1. VTaNb3N5 (Cm): r2SCAN meta-GGA mass density 9.239 g/cc, ⟨d_NN⟩ 2.165 Å, cell parameter a 7.593 Å, b-axis length 2.920 Å, unit-cell parameter c 9.880 Å, angle between the a and c axes of the conventional cell 107.7 degrees
2. Al3In4Sb7 (Cm), neutral O at an interstitial site, 42-atom host supercell: PBE0 calculated largest gap near E_F 1.137 eV, calculated ε(lowest unoccupied) − ε(highest occupied) 1.137 eV
3. SnGe2SiSe8 (P2): DD-r2SCANH calculated largest gap near E_F 2.911 eV, calculated ε(lowest unoccupied) − ε(highest occupied) 2.911 eV
4. Zr4AuAg (P4/mmm), (101) surface, 12.5 Å film: r2SCAN+rVV10+SOC calculated energy gap 0.00 eV
5. RuCuNi6Co4 (I4/mmm): DFT (PBEsol) mean atomic volume 10.8 Å³ per atom
6. Y3PdCu2 (P4/mmm), (110) surface, 4.9 Å film: HISS density of states N(E) averaged over approximately E_F ± 0.2 eV 0.714 states/eV per atom
7. ZnCd2SeTe2 (Cmc21), (100) slab, 19.8 Å slab: HSE06 hybrid DFT ⟨d_NN⟩ 2.614 Å, z_max − z_min of the slab's atomic positions 18.01 Å, shortest interatomic distance 2.482 Å
8. Co6WTa (Pmm2): HSE06 hybrid DFT density of states N(E) averaged over approximately E_F ± 0.4 eV 0.440 states/eV per atom, spin polarization near E_F -18.08 %, largest single-site spin moment (m_max) 1.576 Bohr magnetons